Calculated properties

* MgN₂Zn₂ [P3̄m1]: optB86b-vdW total magnetic moment per atom 0.00 μ_B/atom
* Sr4RuPd [C2/c]: r²SCAN (remark: the magnetic order is undecided) total magnetic moment per atom 0.10 μ_B/atom
* InMg₂N [Pmmn]: HSE total magnetic moment per atom 0.00 μ_B/atom
* BaGeO₃ [I4₁/a]: HSE total magnetic moment per atom 0.00 μ_B/atom
* Bi2Mg4O9 [P-3c1]: HSE total magnetic moment per atom 0.00 μ_B/atom
* Cu₂GeSe₄Sr [Ama2]: r2SCAN+rVV10 total magnetic moment per atom 0.00 μ_B/atom
* AlBCu₂Se₄ [I4̄]: r²SCAN total magnetic moment per atom 0.00 μ_B/atom
* Au₃CsSe₂ [P3̄m1]: rev-vdW-DF2 total magnetic moment per atom 0.00 μ_B/atom
* SSc₃Se₃ [Cm]: r²SCAN total magnetic moment per atom 0.00 μ_B/atom
* Ba3B2N4 [P212121]: r²SCAN total magnetic moment per atom 0.00 μ_B/atom
* Co₈MnY₃ [R3̄m]: r²SCAN total magnetic moment per atom 1.15 μ_B/atom
* Ca2NiGaO5 [Ima2]: r²SCAN total magnetic moment per atom 0.11 μ_B/atom
* KMnO₄P [P1̄]: r2SCAN+U total magnetic moment per atom 0.00 μ_B/atom
* Ge₂Te₃ [Cc]: r2SCAN+rVV10 total magnetic moment per atom 0.00 μ_B/atom
* Hf₃N₄ [Fd3̄m]: r²SCAN total magnetic moment per atom 0.00 μ_B/atom
* BeZnSi2As4 [I-4]: r²SCAN total magnetic moment per atom 0.00 μ_B/atom